Calculated properties

crystal; space group; case; theory; remark; result
Au2Al; Pnma; r2SCAN structure, axes b < a < c; r2SCAN + Boltzmann transport with a constant relaxation time; this method missed its lab check on Hall coefficients for a constant mean free path; "ordinary Hall coefficient R0 at 295 K in a weak field parallel to a (negative for electron-like carriers) 1.22 ×10⁻¹⁰ m³/C; initial slope dρ_H/dB of the ordinary Hall resistivity for B ∥ b at 295 K (negative if electron-like) 0.561 ×10⁻¹⁰ m³/C; ordinary weak-field Hall coefficient at 295 K with the field along the c axis (negative for electron-like carriers) 2.67 ×10⁻¹⁰ m³/C; ordinary RH at 295 K (low-field limit, directional average, negative if electron-like) 1.48 ×10⁻¹⁰ m³/C"
Sr3Sn5; Cmcm; r2SCAN structure, axes b < a < c; r2SCAN + spin-orbit coupling + Boltzmann transport with a constant mean free path; the same calculation in r2SCAN missed its lab check; "ordinary Hall coefficient R0 at 295 K in a weak field parallel to a (negative for electron-like carriers) 2.90 ×10⁻¹⁰ m³/C; initial slope dρ_H/dB of the ordinary Hall resistivity for B ∥ b at 295 K (negative if electron-like) 4.53 ×10⁻¹⁰ m³/C; ordinary weak-field Hall coefficient at 295 K with the field along the c axis (negative for electron-like carriers) -0.060 ×10⁻¹⁰ m³/C; ordinary RH at 295 K (low-field limit, directional average, negative if electron-like) 2.46 ×10⁻¹⁰ m³/C"
L12 Pd3Y; -; -; r2SCAN + Boltzmann transport with electron-phonon scattering; this method missed its lab check on Hall coefficients for a constant mean free path; "weak-field ordinary Hall coefficient at 295 K 1.71 ×10⁻¹⁰ m³/C; phonon-limited μH(295 K) 25 cm² V⁻¹ s⁻¹"
Pt2Y; Fd-3m; DFT-r2SCAN optimised crystal structure; HSE06 + Boltzmann transport with a constant relaxation time; the same calculation in r2SCAN missed its lab check on Hall coefficients for a constant mean free path; weak-field ordinary Hall coefficient at 295 K 7.27 ×10⁻¹⁰ m³/C
BiCuCa; P63/mmc; DFT-r2SCAN optimised crystal structure; LAK + Boltzmann transport with a constant relaxation time; "the same calculation in r2SCAN missed its lab check on Hall coefficients for a constant mean free path; without dispersion, so weakly bound layers or chains may lie too far apart; its Fermi surface is small, so slight doping could change this greatly; it has a gap, or nearly one, in some functional, so may be no metal; the mean Hall coefficient's sign depends on the scattering that is assumed; so anisotropic that a polycrystal's value can lie far from the mean"; "ordinary Hall coefficient R0 at 295 K in a weak field parallel to a (negative for electron-like carriers) 950 ×10⁻¹⁰ m³/C; ordinary weak-field Hall coefficient at 295 K with the field along the c axis (negative for electron-like carriers) 2980 ×10⁻¹⁰ m³/C; ordinary RH at 295 K (low-field limit, directional average, negative if electron-like) 1630 ×10⁻¹⁰ m³/C"
Pb3La4; I-43d; DFT-r2SCAN optimised crystal structure; r2SCAN + Boltzmann transport with a constant relaxation time; "this method missed its lab check on Hall coefficients for a constant mean free path; its Fermi surface is small, so slight doping could change this greatly; it has a gap, or nearly one, in some functional, so may be no metal; the mean Hall coefficient's sign depends on the scattering that is assumed"; weak-field ordinary Hall coefficient at 295 K 560 ×10⁻¹⁰ m³/C
Zr5SiSb3; P63/mcm; r2SCAN structure; r2SCAN + spin-orbit coupling + Boltzmann transport with a constant relaxation time; the same calculation in r2SCAN missed its lab check on Hall coefficients for a constant mean free path; "ordinary Hall coefficient R0 at 295 K in a weak field parallel to a (negative for electron-like carriers) -27.6 ×10⁻¹⁰ m³/C; ordinary weak-field Hall coefficient at 295 K with the field along the c axis (negative for electron-like carriers) -15.9 ×10⁻¹⁰ m³/C; ordinary RH at 295 K (low-field limit, directional average, negative if electron-like) -23.7 ×10⁻¹⁰ m³/C"
SnCdLi2; Fm-3m; DFT-r2SCAN optimised crystal structure; PBEsol + Boltzmann transport with a constant relaxation time; "the same calculation in r2SCAN missed its lab check on Hall coefficients for a constant mean free path; the lattice has imaginary phonons at 295 K in one or more functionals; the mean Hall coefficient's sign depends on the scattering that is assumed"; weak-field ordinary Hall coefficient at 295 K -0.464 ×10⁻¹⁰ m³/C